SiH3(NiPr2) adsorbed on fluorinated rutile SnO2(110), with 4.7 terminal F and 4.7 bridging F per nm² (coverage 0.78 per nm², reacted: its Si on 2 F, rearranged, and in the adsorbate 1 Si-H bond opened and 1 N-H bond formed) was studied in r²SCAN+rVV10 (remark: not checked against measurements; electrons probably enter the slab's conduction band, so it's sensitive to the cell and method; depends on the slab's thickness; other products may be lower), where its reactive adsorption energy from the gas (negative if exothermic) equals -3.07 eV.
Within r2SCAN, interstitial oxygen near the interface between amorphous SiO₂ and the underlying amorphous InGaZnO₄ (within amorphous InGaZnO₄ at 5.7 Å from interface 1, bonding changes from 1 In + 1 O + 1 Zn at charge +2 to 2 Ga + 1 In + 1 Zn at charge -2) (remark: one site in one model; a metastable level in HSE06; the glass itself may hold the carrier; the defect moves or rebonds away from this site; its depth differs with its charge; the same calculation in HSE06 missed its lab check) is found to have a transition level above valence band of amorphous InGaZnO4 (+1/0) of 0.27 eV.
Within RPBE on rescaled r²SCAN geometries, one oxygen atom introduced into the amorphous Ni₅₀Ta₅₀ structure (in a single cell, at the most stable site, nearest Ta atoms at 2.13, 2.21, 2.22, 2.25, 2.25, 2.27 Å, bare DFT energy without ZPE) (remark: not checked against measurements; a learned potential made the glass) is found to have a solution energy at the most stable site (per atom, from triplet O2 gas) of -3.12 eV.
H_i near the amorphous-SiO₂/β-Ga₂O₃(010) heterointerface (amorphous SiO₂ layer, 1.6 Å away from interface 2, bonded to 1 oxygen when the charge is +1 and to 1 gallium when it is -1) was studied in HSE06 (remark: one site in one model; a metastable level; includes a wider rearrangement of the stack; the H stays a proton, with its electrons on the stack's own atoms; its depth differs with its charge; this method missed its lab check), where its transition level above valence band of β-Ga2O3 (0/-1) equals 2.39 eV, its transition level below conduction band of β-Ga2O3 (0/-1) equals 1.81 eV, its transition level above valence band of amorphous SiO2 (0/-1) equals 2.18 eV and its transition level below conduction band of amorphous SiO2 (0/-1) equals 5.29 eV.
Within r²SCAN with a full core hole, an O atom (neighbours Ga at 1.83 Å (which has 4 O), Zn at 1.98 Å (5 O), In at 2.14 Å (6 O), Zn at 2.35 Å (5 O)) in amorphous oxide with a metal composition of In:Ga:Zn = 5:1:6 (non-defective cell, melt-quench realization 5, spectrum broadened by 1 eV, photon energies calibrated using the experimental ZnO peak) (remark: such values missed their lab check; a learned potential made the glass) is found to have an onset of the O K-edge absorption (where the cross-section reaches 0.25 Mb) of 532.17 eV, a centroid of the O K-edge absorption (over 528 to 548 eV) of 538.49 eV, a peak energy of the O K-edge absorption (1st of 2 peaks) of 535.3 eV and a peak energy of the O K-edge absorption (2nd of 2 peaks) of 537.8 eV.
Within PBEsol ΔSCF on r²SCAN+rVV10 geometries, an N atom (in C3H10AlN2O; bonded to 2 H and N; accepting 2 H bonds from N) of the adsorbed product of the step N-AlMe(OiPr)* + N2H4 → N-Al(OiPr)(NHNH2)* + CH4 (earlier: AlMe2(OiPr) monomer binds at N-H and loses Me as CH4) on AlN(10-10) surface with every topmost Al capped by one NH₂ and every topmost N by one H (1.08 nm⁻² coverage) (remark: its lab check passed, but had no case like this; the product may have lower forms) is found to have a core-level N 1s binding energy (from the vacuum level of the adsorbate-free surface, calibrated to one measured line) of 404.41 eV and a core-level N 1s binding-energy shift (relative to the substrate's own line) of 3.47 eV.
the reaction N2H4* → 2 NH2* on Ir(111) precovered with 1.9 hfac per nm² (1.61 nm² cell, hfac: hexafluoroacetylacetonate) was studied in rev-vdW-DF2 (remark: this method missed its lab check on clean surfaces' barriers; the barrier may be too low, as DFT didn't follow the whole path; the clean surface's cell may differ in width), where its energy of the transition state less that on the clean surface, both relative to the gas equals -0.33 eV.
Within PBEsol on r²SCAN+rVV10 geometries, a shorted capacitor of polar (Pca21) Hf0.5Zr0.5O2 (001) between Zr(0001) electrodes (8 cation planes thick, ordered alloy, hcp Zr strained to fit the film, abrupt single-domain model, polarization counted from cubic fluorite) (remark: the same calculation in r2SCAN+rVV10 missed its lab check; the electrode is strained by up to 6.6%; an electrode reconstructed; includes any change in the interface's bonding) is found to have a change in the electron barrier on polarization switching (pointing away from the electrode minus toward it) of -0.58 eV.
Within r2SCAN, a Ga atom (bonded to 5 O; 3.07 Å from the defect) at an O vacancy (charge +2; the missing O was bonded to 2 In and 1 Zn; nearest metals In at 1.7 Å, In at 2.4 Å, Zn at 2.8 Å, Ga at 3.1 Å and Zn at 3.5 Å) in amorphous oxide with a metal composition of In:Ga:Zn = 2:1:2 (remark: not checked against measurements; a learned potential made the glass; without the cell's charged background, about 0.2 eV higher per unit of positive charge; with the core hole its sign may differ) is found to have an initial-state Ga 1s binding-energy shift (relative to its element's mean in the defect-free film) of 0.26 eV and an initial-state Ga 1s binding-energy shift (relative to the same atom without the defect) of 0.31 eV.
Within HSE06, oxygen vacancy near the a-ZrO₂/a-Al₂O₃ interface (at a depth of 3.2 Å in amorphous ZrO₂ from interface 1, 3-fold coordinated by Zr) (remark: one site in one model; a metastable level; the glass itself may hold the carrier; this method missed its lab check) is found to have a transition level above valence band of amorphous ZrO2 (+1/0) of 4.34 eV, a transition level below conduction band of amorphous ZrO2 (+1/0) of 0.72 eV, a transition level above valence band of amorphous Al2O3 (+1/0) of 4.38 eV and a transition level below conduction band of amorphous Al2O3 (+1/0) of 1.06 eV.
Within HSE06, S on O's site next to Ti on Hf's site in monoclinic HfO2 [P21/c] (charge +1, spin 1/2, on the O site with 3 Hf at a mean 2.08 Å, about C1 symmetry, nucleus: O with 3 Hf at 2.12 to 2.24 Å and 1 Ti at 2.45 Å, 2.72 Å from the atom with the most spin) (remark: this charge is never the stable one) is found to have an isotropic ¹⁷O hyperfine coupling a of -6.60 MHz, an axial ¹⁷O hyperfine coupling b (A∥ = a + 2b) of -4.30 MHz, a quadrupole coupling eQVzz/h of ¹⁷O of 0.46 MHz, a field-gradient asymmetry η of 0.84, a net spin on the atom (in its Voronoi cell) of 0.026 electrons and a net s spin on the atom (in its PAW sphere) of 0.001 electrons.
the gas-phase protolysis Ta(N(CH3)2)5 + CH3CH(CH3)OH → Ta(CH3CH(CH3)O)(N(CH3)2)4 + HN(CH3)2 was studied in ωB97M-V//ωB97X-D3(BJ) (remark: this method missed its lab check on activation energies), where its activation enthalpy at 298 K (from separated reactants, singlet path) equals -31.5 kJ/mol.
cyclo[CH(CH3)CH2N(CH3)2SiO] adsorbed on Ni(111) was studied in rev-vdW-DF2 (remark: this method missed its lab check), where its formation energy (against CH4(g), NH3(g), SiH4(g), H2O(g) and H2(g)) equals 1.58 eV.
Within r²SCAN on r²SCAN+rVV10 geometries, an O atom (in ClMoO2; bonded to Mo, and to Y of the surface) of reacted MoO2Cl2 (split into ClMoO2 (on O and Y) and Cl (on Y)) on hydroxylated bixbyite Y₂O₃(111) surface with 3.1 bridging OH groups per nm² (0.52 nm⁻² coverage) (remark: other products may be lower) is found to have a Bader charge of O (ground state) of -0.96 e, a Bader charge of O (with the core hole, counting its charge) of -0.64 e and an adsorbate's gain of Bader electrons with the core hole (which overstates the charge transfer) of 0.42.
An I atom (bonded to Co and Si of the surface) of reacted HfI4 (split into HfI3 (on Co and Si) and I (on Co and Si)) on bare CoSi2(111), ending in a Si-Co-Si trilayer (coverage 0.91 per nm²) was studied in r²SCAN ΔSCF on r²SCAN+rVV10 geometries (remark: its lab check passed, but had no case like this; other products may be lower), where its core-level I 3d5/2 binding energy (from the Fermi level, calibrated to one measured line) equals 619.27 eV.
the reaction N2H4* → NH2NH* + H* on Rh(111) precovered with 1.9 (Cp) per nm² (1.57 nm² cell) was studied in rev-vdW-DF2 (remark: this method missed its lab check on clean surfaces' barriers; any barrier to entering the layer is left out), where its energy of the transition state relative to the gas-phase reactant equals -0.40 eV.
A Zn atom (bonded to 4 O; 2.51 Å from the defect) at an O vacancy (charge +2; the missing O was bonded to 1 Ga and 3 Zn; nearest metals Zn at 2.2 Å, Ga at 2.3 Å, Zn at 2.5 Å, Zn at 2.6 Å and Ga at 3.1 Å) in amorphous oxide with a metal composition of In:Ga:Zn = 1:3:6 was studied in LAK on r²SCAN geometries (remark: such values missed their lab check; a learned potential made the glass; includes a lasting rearrangement of the glass; the sign means little, as η is near 1), where its quadrupole coupling C_Q of ⁶⁷Zn equals -23.6 MHz.
Within PBEsol, an individual ruthenium atom adsorbed on the (111) surface of silver under an equibiaxial compressive strain of 3% (remark: the same calculation in r2SCAN+rVV10 missed its lab check on metal adatoms) is found to have an adsorption energy from the free atom (negative if bound) of -2.978 eV.
Within HSE06, an H-decorated N dangling bond with two Si neighbours near the interface of Si₃N₄ on the polar surfaces of Al₀.₂₅Ga₀.₇₅N (5.4 Å on the a-Si₃N₄ side of interface 1, Al₀.₂₅Ga₀.₇₅N(0001) metal face) (remark: one site in one model; a lower structure may be missing; not checked against measurements) is found to have a passivation reaction energy (negative if exothermic) exchanging atoms with H2 molecules (Fermi level at mid-gap of Al0.25Ga0.75N) of -2.50 eV.
Within HSE06, W_Hf-La_Zr in HfZrO₄ [Pc] (ordered alloy, ground-state structure in each charge state) (remark: not checked against measurements) is found to have a relaxation volume (charge +1, Fermi level at the valence band top) of 10.2 Å³, a relaxation volume (charge +1, Fermi level at the conduction band bottom) of 12.0 Å³, a slope of the formation energy with tensile biaxial strain in the (001) plane (charge +1, Fermi level at the valence band top) of -202 meV/% and a slope of the formation energy with tensile strain under uniaxial stress along [100] (charge +1, Fermi level at the valence band top) of -97 meV/%.
Within harmonic transition-state theory on r²SCAN+rVV10//rev-vdW-DF2, chlorine transfer to the surface (SiCl₄* → SiCl₃* + Cl*) on Si-terminated TaSi₂(10-12) with an initial Si adatom density of 11.8 nm⁻² (periodic surface cell of 1.53 square nanometres) (remark: the same calculation in rev-vdW-DF2 missed its lab check on clean surfaces' barriers; DFT didn't follow the whole path; may be too fast, as any rise to the separated fragments isn't counted) is found to have a log10 of the forward rate constant in s⁻¹ (200 °C) of 5.1, a log10 of the forward rate constant in s⁻¹ (300 °C) of 6.4, a log10 of the forward rate constant in s⁻¹ (400 °C) of 7.2 and a log10 of the reaction probability per collision from the gas (300 °C) of -5.5.
Within HSE06 on r²SCAN+rVV10 geometries, Hf₀.₅Zr₀.₅O₂:Ba (3.12 cat%) in the monoclinic P21/c phase with compensating V_O on 1.56% of sites (+3% biaxial strain relative to the polar phase's (111) plane, lowest-energy orientation for this phase, one Zr₁₆Hf₁₅BaO₆₃ SQS cell) (remark: not checked against measurements) is found to have an energy relative to the polar Pca21 film of -40.4 meV per formula unit.
The point defect Sbᵢ in Nb₂N [P-31m] was studied in r2SCAN (remark: not checked against measurements; a lower, disordered structure isn't counted; it pushes an atom of N off its site), where its solution energy (against bulk Sb) equals 7.94 eV.
Within ωB97X-D3(BJ), the gas-phase ligand exchange NbI5 + SiH(CH3)3 → NbHI4 + SiI(CH3)3 is found to have a Nb-I distance (reacting bond in the first reactant) of 2.60 Å, a Nb-I Mayer bond order (reacting bond in the first reactant) of 1.27, a Hirshfeld charge on the Nb in the first reactant of 0.46 e, a Si-H distance (reacting bond in the second reactant) of 1.49 Å, a Si-H Mayer bond order (reacting bond in the second reactant) of 0.94 and a Hirshfeld charge on the Si in the second reactant of 0.36 e.